compound & system & method & remark & result \\
\hline
(010)-oriented α-phase MoO$_3$ (initially adsorbate-free) with 2 F substituted per O removed, at 3.1 O removed per nm² & reaction O(surface) + 2 HF(g) → 2 F(surface) + H2O(g), cell area 1.29 nm² & RPA@PBEsol//r2SCAN+rVV10 & not checked against measurements; a rebuilt layer, which a real surface needn't reach; the slab may be too thin & mean reaction energy between zero coverage and this coverage 0.02 eV \\
La- and F-doped o-ZrO$_2$ (Pca2₁), La on 3.12% of cation sites and F on 1.56% of anion sites & zero external stress, random alloy modelled by one Zr$_{31}$LaO$_{63}$F SQS & hybrid DFT (HSE06) & not checked against measurements & average high-frequency dielectric constant ε$_∞$ 4.64 \\
amorphous SiO$_2$ with 4.1 OH/nm² & reaction [C8H11O2Si]* + Ru(tmm)(CO)3 → [C8H11O2Si]Ru(tmm)(CO)2* + CO (Ru(tmm)(CO)3 = tricarbonyl(trimethylenemethane)ruthenium) at a full inhibitor layer of trimethoxy(phenyl)silane (bound by SiPh(OMe)3 + H* → SiC8H11O2* + CH4O; 2.1 per nm²), supercell area of 1.45 nm² & HSE06-D3(BJ)//r2SCAN+rVV10 & not checked against measurements; an unconfirmed saddle; one patch of a glass that a learned potential made; the slab has a lower form & apparent barrier (transition state vs. separated reactants) 1.20 eV; barrier height measured from the adsorbed state 1.89 eV \\
pristine W(110) & ordered monolayer of the thiol C11H22S (R-SH → RS* + ½ H2, R = undec-10-enyl) & BEEF-vdW on rev-vdW-DF2 geometries & this kind of calculation missed its lab check & grafting density giving the lowest per-molecule energy (of 3.54, 4.04 and 4.72) 3.54 molecules/nm² \\